{"formula": "C3H6Se", "sg": "P21/c", "xc": "DFT (LDA)", "remark": "doubtful: it includes the strain energy of another functional's geometry", "ΔH_f [eV/atom]": -0.11}
{"formula": "NbIrCuAl", "sg": "P42/mmc", "xc": "SCAN", "remark": "doubtful: it includes the strain energy of another functional's geometry", "ΔH_f [eV/atom]": -0.48}